First-principles data

compound; symmetry; case; functional; remark; result
hydroxylated α-Al2O3(0001), with 15.3 bridging OH per nm²; -; cell's unreacted O-H bonds (14, held in place) around the step O-H* + MoF6 → O-MoF5* + HF, 1.4 nm² cell; PBEsol Born charges; "not checked against measurements; rough, from few k-points"; total stretching-mode intensity IIR before the reaction step (surface-normal field) 81 km/mol
4H-CSi; -; Mg incorporated on the Si sublattice, 4H polytype, quasi-cubic (k) Si site, q = +1, S = 3/2, near-C3v symmetry; HSE06; -; "integrated spin density summed over all C sites 2.77 electrons; integrated spin density summed over all Mg sites 0.15 electrons; integrated spin density summed over all Si sites 0.08 electrons"
the gas-phase reaction MoO2(iPr-amd)2 → MoO(iPr-amd)2 + O; -; iPr-amd: N,N'-diisopropylacetamidinato; PBE0-D3(BJ); -; "Mo-O bond length to the leaving ligand in the reactant 1.686 angstrom; total Mayer-Wiberg bond order to the leaving ligand 1.79; relaxed force constant of the dissociating bond 771 N/m; Bader fragment charge of the leaving ligand before dissociation -0.86 e; vertical bond dissociation energy, electronic energy only 675 kJ mol⁻¹"
Mo(110) with adsorbed Al(CH3)2F; -; -; detailed balance with unit sticking on optB88-vdW//rev-vdW-DF2; "the same calculation in rev-vdW-DF2 missed its lab check on binding energies; a pose with a barely broken bond is lower; some starts fell apart, so it may be short-lived"; "log₁₀ of the desorption rate coefficient in s⁻¹ at 200 °C -0.3; log₁₀ of the desorption rate coefficient in s⁻¹ at 300 °C 2.9; log₁₀ of the desorption rate coefficient in s⁻¹ at 400 °C 5.0"
an isolated pair of neutral F and Re atoms; -; lowest electronic state found, spin-unrestricted; scalar-relativistic r²SCAN; -; "⟨S²⟩ value at R = 0.2 Å 2.03; ⟨S²⟩ value at R = 0.25 Å 2.03; ⟨S²⟩ value at R = 0.3 Å 2.05; ⟨S²⟩ value at R = 0.35 Å 2.01; ⟨S²⟩ value at R = 0.4 Å 2.01; ⟨S²⟩ value at R = 0.45 Å 2.01"
monoclinic ZrO2; P21/c; interstitial C, charge +4; r2SCAN; such values missed their lab check; "O 1s XPS binding energy shift from the pristine host (initial-state approximation, one atom 3.1 Å away from the defect center) 0.77 eV; oxygen 1s initial-state core-level shift (CLS) in binding energy with respect to the pristine crystal, for the one atom with the lower value among 2 inequivalent types 3.2 Å from the center of the defect 0.87 eV; initial-state ΔEB(O 1s) w.r.t. perfect crystal (one atom at r = 3.2 Å from defect center, higher-valued of 2 site types at this r) 0.97 eV; oxygen 1s initial-state core-level shift (CLS) in binding energy with respect to the pristine crystal, for the one atom with the lower value among 2 inequivalent types 3.3 Å from the center of the defect 0.81 eV; initial-state ΔEB(O 1s) w.r.t. perfect crystal (one atom at r = 3.3 Å from defect center, higher-valued of 2 site types at this r) 0.91 eV; O 1s XPS binding energy shift from the pristine host (initial-state approximation, one atom 3.8 Å away from the defect center) 0.98 eV"
the reaction CH3C(CH2)C(CH3)CH2O* → CH3C(CH2)C(CH3)CHO* + H* on Ru(10-15); -; -; rev-vdW-DF2; this method missed its lab check; forward activation barrier from the adsorbed reactant 0.73 eV
amorphous InGaZnO4 quenched at 3 K/ps; -; "In atom (bonded to 5 O; to 4 O without the defect; 3.46 Å from the defect) at an O vacancy holding one H (charge -1; as H on metal; the missing O was bonded to 3 Ga; nearest metals Ga at 1.9 Å, Ga at 2.4 Å, Ga at 2.5 Å, Ga at 2.7 Å and Zn at 3.4 Å)"; HSE06 on r²SCAN geometries; "such values missed their lab check, which had only other elements; a learned potential made the glass; it may ionize in a larger cell; metals trap two of the electrons, and in HSE06 such forms are almost never as stable as charge +1"; quadrupole coupling constant C_Q of ¹¹⁵In 160 MHz
dissociation of adsorbed Ta(N(CH3)2)4 into adsorbed Ta(N(CH3)2)3 and N(CH3)2 on Al-terminated Al3Ta(110); -; -; optB88-vdW//rev-vdW-DF2; this method puts whole depositions too far uphill; ΔrE for separately adsorbed species -1.00 eV
silicon–bismuth neutral-atom pair in isolation; -; putative electronic ground state; scalar-relativistic r²SCAN; -; "HOMO eigenvalue at an interatomic distance of 0.6 Å -3.20 eV; HOMO eigenvalue at an interatomic distance of 0.7 Å -3.28 eV; HOMO eigenvalue at an interatomic distance of 0.8 Å -2.90 eV; HOMO eigenvalue at an interatomic distance of 0.9 Å -3.09 eV; HOMO eigenvalue at an interatomic distance of 1 Å -3.36 eV; HOMO eigenvalue at an interatomic distance of 1.1 Å -3.62 eV"
(3-aminopropyl)triethoxysilane adsorbed on bare TiN(100); -; molecular adsorbate, areal density 0.56 nm⁻²; r²SCAN+rVV10; this method missed its lab check; adsorption energy, defined as E(adsorbate/surface) − E(surface) − E(free adsorbate) -2.45 eV
a-In-Ga-O (cation ratio In:Ga = 2:1); -; O atom (bonded to 2 In and 1 Ga at 1.86 to 2.14 Å) (the higher in coupling of 2 such), quenched structure 2, no defects; HSE06 on r²SCAN geometries; "such values missed their lab check; a learned potential made the glass"; NQCC C_Q for ¹⁷O 6.02 MHz